In-Ga-Zn oxide (amorphous, 2:2:1 metal atomic ratio), In atom (bonded to 6 O; to 5 O without the defect; 2.41 Å from the defect) at interstitial H (charge +1; as a hydroxyl; nearest metals In at 2.4 Å, In at 2.6 Å, Ga at 2.7 Å, In at 3.1 Å and In at 3.3 Å); r2SCAN (remark: not checked against measurements; a learned potential made the glass; includes a lasting rearrangement of the glass; without the cell's charged background, about 0.2 eV higher per unit of positive charge; with the core hole its sign may differ); In 1s binding energy shift in the initial-state approximation, relative to the In mean in the pristine film: 0.03 eV; initial-state In 1s core-level binding energy shift relative to the same atom in the defect-free structure: 0.01 eV
In-Ga-Zn oxide (amorphous, 2:1:3 metal atomic ratio), nearest metal to an H on metal at an O vacancy holding one H (charge -1; with two electrons trapped on metals); HSE06 ΔSCF on r2SCAN geometries (remark: not checked against measurements; a learned potential made the glass; without the cell's charged background, about 0.2 eV higher per unit of positive charge; some sites may ionize in a larger cell; some sites include a lasting rearrangement of the glass; most sites are probably less stable than at charge +1); Zn 2p core-level shift (CLS) averaged over 5 Zn sites and referenced to the mean Zn binding energy in the defect-free film: 0.34 eV; lowest Zn 2p chemical shift from the mean zinc binding energy in the defect-free film (5 sites where the atom is zinc): -0.14 eV; Zn 2p core-level binding energy shift relative to the Zn average in the defect-free film (maximum over 5 sites where the atom is Zn): 0.62 eV
an isolated pair of neutral V and Tl atoms, lowest electronic state found, relative to the separate atoms; scalar-relativistic LDA (remark: not checked against measurements); interaction energy at a separation of 0.3 Å: 10334.1 eV; interaction energy at a separation of 0.35 Å: 6894.2 eV; interaction energy at a separation of 0.4 Å: 4708.4 eV; interaction energy at a separation of 0.45 Å: 3320.4 eV; interaction energy at a separation of 0.5 Å: 2411.3 eV; interaction energy at a separation of 0.6 Å: 1333.4 eV
Ni in place of one Ti atom 1.8 Å below the Si-terminated C54-TiSi2(111) surface, axes a < b < c; BEEF-vdW on rescaled rev-vdW-DF2 geometries (remark: the same calculation in rev-vdW-DF2 missed its lab check on pure metals; the clean surface is partly reconstructed); E_sub (Ni replacing Ti, vs. solid Ti and FM solid Ni): 1.60 eV; segregation energy E_seg with respect to the same type of site at a depth of 4.7 Å (negative if this site is favoured): -0.36 eV
bare Ru(0001), reaction HfCl4 → HfCl3* + Cl* at a full inhibitor layer of butylphosphonic acid (bound by BuPO3H2 → PC4H10O3* + ½ H2; 5.7 per nm²), 1.57 nm² cell, gas at 10 Pa; transition-state theory on rev-vdW-DF2//r2SCAN+rVV10 (remark: not checked against measurements; a higher saddle may lie on the way; an inhibitor lifts off the surface, over an unknown barrier; from a constrained structure, not a true saddle; includes a rearrangement of the surface; the inhibitors move aside, over an unknown barrier; the reference layer relaxed to a lower form; with estimated vibrations); lg(k/s⁻¹) for the reaction starting from the adsorbed state, 250 °C: -9.1
interstitial O in amorphous InGaZnO4 of low density (5.24 g/cm³), at a site where it rests at charge 0 as a peroxide ion, with O bonded to In at 2.15 Å, In at 2.43 Å, and O bonded to In at 2.15 Å, In at 2.23 Å, Fermi level at the conduction band minimum, against ½O2; r2SCAN (remark: a learned potential made the glass; not checked against measurements, and a related check on crystals missed; one site in one model; includes a lasting rearrangement of the glass); energy required to form the defect in charge state -2: -1.24 eV
an isolated pair of neutral H and Lu atoms, lowest electronic state found; scalar-relativistic r2SCAN; highest occupied one-electron energy level at an internuclear separation of 0.3 Å: -3.62 eV; highest occupied one-electron energy level at an internuclear separation of 0.35 Å: -3.61 eV; highest occupied one-electron energy level at an internuclear separation of 0.4 Å: -3.59 eV; highest occupied one-electron energy level at an internuclear separation of 0.45 Å: -3.54 eV; highest occupied one-electron energy level at an internuclear separation of 0.5 Å: -3.48 eV; highest occupied one-electron energy level at an internuclear separation of 0.6 Å: -3.85 eV
Ba2Mg17 in R-3m, r2SCAN structure; r2SCAN + SOC + Boltzmann transport with a constant mean free path (remark: not checked against measurements); relative resistivity change in a transverse magnetic field (orbital effect, averaged over three axes, B times mean free path of 100 T nm): 11 %; relative resistivity change in a transverse magnetic field (orbital effect, averaged over three axes, B times mean free path of 1000 T nm): 210 %; orbital Δρ/ρ (B ∥ I, three-axis average, Bℓ = 100 T nm): 5.8 %; orbital Δρ/ρ (B ∥ I, three-axis average, Bℓ = 1000 T nm): 64 %
Si dangling bond (backed by three O) with added OH near the interface of SiO2 on Si(001), 3.1 Å into the amorphous SiO2 from interface 1; r2SCAN (remark: one site in one model; shallow levels aren't counted; a lower structure may be missing); charge state stable for all Fermi levels in the Si band gap: 0.00 e
AlHI adsorbed on Cu(111); rev-vdW-DF2 (remark: this method missed its lab check; an adsorbate has partly split); formation energy relative to Al(s) and HI(g): -1.90 eV
•N≡Ga3 center near the interface of Al2SiO5 on GaN(0001), 1.1 Å into the GaN from interface 2, the N face, (000-1), of GaN against Al2SiO5, total charge 0, reaction: among the atoms of N• + H2, a step that breaks N-H and forms N-H; LC-ωPBE (remark: one path at one site in one model; a more direct path may be much lower; the dangling bond's spin starts on another atom; not checked against measurements); TS energy referenced to the separated reactants, neutral dangling bond and gas-phase H2: 0.93 eV
reaction 8/3 MoSi2(s) + Mo(CO)6(g) → 3 SiO2(s) + 11/3 MoC(s) + 7/3 SiC(s); r2SCAN+rVV10//rev-vdW-DF2 (remark: this method missed its lab check, putting depositions too far uphill); electronic energy change of the reaction, ΔE: -17.69 eV; Gibbs reaction energy at 200 °C, all gases at 1 bar each: -15.62 eV; Gibbs reaction energy at 300 °C, all gases at 1 bar each: -15.19 eV; Gibbs reaction energy at 400 °C, all gases at 1 bar each: -14.76 eV